When MgHg2Zn2Se5 (space group I-4m2) is calculated with GGA-PBEsol, the lowest zone-center optical phonon frequency (negative if imaginary) is 17.37 cm-1.

We ran GGA-PBEsol on MgLaCu2Zn2 (space group P-3m1) and found that its lowest zone-center optical phonon frequency (negative if imaginary) is 76.71 cm-1.

When HfZrCo2Zn (space group Imm2) (uniaxial [010] strain of +0.75%) is calculated with GGA-PBEsol, the lowest zone-center optical phonon frequency (negative if imaginary) is 135.1 cm-1.

When TaRuNiCu (space group Pmmm) (-1.6% (001) biaxial strain) is calculated with GGA-PBEsol, the lowest zone-center optical phonon frequency (negative if imaginary) is 143.5 cm-1.

When KAgGa2S4 (space group I-42m) is calculated with PET-MAD-S 1.6 (machine-learned potential), the lowest zone-center optical phonon frequency (negative if imaginary) is 33.76 cm-1.

We ran PET-MAD-S 1.6+D3(BJ) (machine-learned potential) on In3Ga3P4As2 (space group P3m1) and found that its lowest zone-center optical phonon frequency (negative if imaginary) is 34.41 cm-1, its lattice thermal conductivity at room temperature, averaged over x, y and z is 18.82 W m⁻¹ K⁻¹, its phonon thermal conductivity κ_ph in the plane normal to c at room temperature is 22.25 W m⁻¹ K⁻¹, its lattice thermal conductivity parallel to c (300 K) is 11.94 W m⁻¹ K⁻¹ and its direction-averaged lattice contribution to the thermal conductivity at room temperature with every element isotopically pure is 19.04 W m⁻¹ K⁻¹.

We ran HSE on LiAl2 (space group Fm-3m) and found that its lowest zone-center optical phonon frequency (negative if imaginary) is 199.7 cm-1.

We ran HISS on ScGa4AlP6 (space group P3m1) and found that its lowest zone-center optical phonon frequency (negative if imaginary) is 31.96 cm-1.